Calculated properties

We ran DFT-PBE on AlGaO3 (#148) (+2.4% biaxial strain parallel to (10-10), zero out-of-plane strain) and found that its average of the two in-plane principal stresses (tension taken as positive) is 10.77 GPa.

We ran DFT-PBEsol on beta-NNbO (+3% (001) biaxial strain) and found that its average of the two in-plane principal stresses (tension taken as positive) is 13.19 GPa.

When O6Sb2W (#41) (+4.5% (010) biaxial strain) is calculated with DFT-PBEsol, the average of the two in-plane principal stresses (tension taken as positive) is 2.664 GPa.

We ran DFT-PBE on LuO4Ta (#13) (+3% biaxial strain parallel to (001), zero out-of-plane strain) and found that its average of the two in-plane principal stresses (tension taken as positive) is 9.436 GPa.

We ran WC on ordered Ga0.5Al0.5N (#123) (+0.8% (001) biaxial strain) (remark: doubtful) and found that its average of the two in-plane principal stresses (tension taken as positive) is 3.121 GPa.

We ran DFT-PBEsol on GeO6Si2 (#21) (+2% biaxial strain parallel to (100), zero out-of-plane strain) and found that its average of the two in-plane principal stresses (tension taken as positive) is 4.931 GPa.

We ran DFT-PBE on ordered GaP0.875As0.125 (#216) (+0.75% (111) biaxial strain) (remark: doubtful) and found that its average of the two in-plane principal stresses (tension taken as positive) is 1.338 GPa.

When N7Sc4Y3 (#12) (-3.6% biaxial strain parallel to (001), zero out-of-plane strain) is calculated with DFT-PBE, the average of the two in-plane principal stresses (tension taken as positive) is -19.24 GPa.

We ran DFT-PBEsol on PbGe5 (P21) (+1% biaxial strain in the (001) plane) and found that its average of the two in-plane principal stresses (tension taken as positive) is 0.983 GPa.

We ran DFT-r2SCAN on Al2Ga (#164) (-1.2% (0001) biaxial strain) (remark: doubtful: the k-mesh, or the interpolation on it, may be too coarse) and found that its average of the two in-plane principal stresses (tension taken as positive) is -2.725 GPa.

When ordered K0.5Na1.5Ga3 (#107) (+1.5% (001) biaxial strain) is calculated with DFT (LDA), the average of the two in-plane principal stresses (tension taken as positive) is 1.461 GPa.

When ordered HfGe0.5Si0.5O4 (#82) (-3% (110) biaxial strain) is calculated with DFT-PBE, the average of the two in-plane principal stresses (tension taken as positive) is -11.25 GPa.

We ran DFT-PBE on Ag2AuIn (#156) (+2.4% biaxial strain parallel to (11-20), zero out-of-plane strain) and found that its average of the two in-plane principal stresses (tension taken as positive) is 3.290 GPa.

When CaGaLi (#187) (-1.6% (0001) biaxial strain) is calculated with DFT-PBEsol, the average of the two in-plane principal stresses (tension taken as positive) is -1.341 GPa.

When ordered Ba0.5Sr0.5Hf0.5Ti0.5O3 (#216) (-2.4% biaxial strain parallel to (001), zero out-of-plane strain) is calculated with DFT-PBEsol, the average of the two in-plane principal stresses (tension taken as positive) is -12.23 GPa.

When TiNb3CN3 (P4/mmm) (+2% biaxial strain in the (001) plane, other dimensions held) is calculated with DFT-r2SCAN, the average of the two in-plane principal stresses (tension taken as positive) is 13.13 GPa.